DFT results

r²SCAN predicts that PbCl2 in Fm-3m, no. 225 has a G-modulus of 13 GPa and an elastic modulus of 35 GPa. Experiment gives PbCl2 (orthorhombic, Pnma) a shear modulus of 10.24 GPa (single crystal, 298 K, isotropic Hill average from single-crystal elastic constants, Brillouin scattering).
r²SCAN predicts that ZrNF in Fdd2, no. 43 has a G-modulus of 76.7 GPa and an elastic modulus of 199 GPa.
r²SCAN gives ThNF in Pnma a G-modulus of 43 GPa and an elastic modulus of 115 GPa.
r²SCAN gives PbF2 in Fm-3m, no. 225 a G-modulus of 25 GPa and an elastic modulus of 67 GPa. In experiments on PbF2 (Fm-3m), the shear modulus is 22.7 GPa (β) and the Young's modulus is 60.6 GPa (β).
r²SCAN gives Zn4P6ON12 in I-43m, no. 217 a G-modulus of 91 GPa and an elastic modulus of 232 GPa.
r²SCAN gives Ga2InNi2 in P-3m1, no. 164 a G-modulus of 66 GPa and an elastic modulus of 170 GPa.
r²SCAN gives RuB4S4 in P1, no. 1 a G-modulus of 132 GPa and an elastic modulus of 300 GPa.
r2SCAN+rVV10 gives GaGe14VO32 in Cmmm, no. 65 a G-modulus of 143 GPa and an elastic modulus of 362 GPa.
r²SCAN gives CuPtPd in P2/m, no. 10 a G-modulus of 71 GPa and an elastic modulus of 192 GPa.
r²SCAN predicts that antifluorite K2O has a G-modulus of 15 GPa and an elastic modulus of 39 GPa.
r²SCAN gives chalcopyrite BeSiN2 a G-modulus of 188 GPa and an elastic modulus of 447 GPa.
r²SCAN predicts that delafossite AlAuO2 in R-3m, no. 166 has a G-modulus of 78 GPa and an elastic modulus of 205 GPa.
r²SCAN gives PdLa2BaO5 in P4/mbm, no. 127 a G-modulus of 52 GPa and an elastic modulus of 137 GPa.
r²SCAN gives IrDySi3 in I4mm, no. 107 a G-modulus of 66 GPa and an elastic modulus of 170 GPa.
r²SCAN predicts that MgZnO2 in P3m1 has a G-modulus of 46 GPa and an elastic modulus of 125 GPa.
r²SCAN gives SrHfS3 in Pm-3m a G-modulus of 42 GPa and an elastic modulus of 108 GPa.
r²SCAN predicts that Ga2Zr in P4/nmm, no. 129 has a G-modulus of 54 GPa and an elastic modulus of 140 GPa.
r²SCAN predicts that PtSiS in P213 has a G-modulus of 92 GPa and an elastic modulus of 232 GPa.
r²SCAN gives Sc6LiK5Cl12F12 in P21, no. 4 a G-modulus of 17 GPa and an elastic modulus of 40 GPa.
r²SCAN predicts that Ag5CuPd2 in P4/mmm, no. 123 has a G-modulus of 33 GPa and an elastic modulus of 91 GPa.
r²SCAN gives Rh2S3 in Pbcn a G-modulus of 87 GPa and an elastic modulus of 222 GPa.
r²SCAN gives AgSr2O2At in R-3m, no. 166 a G-modulus of 19 GPa and an elastic modulus of 49 GPa.
r²SCAN gives Mg3Co2O6 in C2/m a G-modulus of 129 GPa and an elastic modulus of 312 GPa.
r²SCAN gives BeZnS2 in Pna21, no. 33 a G-modulus of 49 GPa and an elastic modulus of 125 GPa.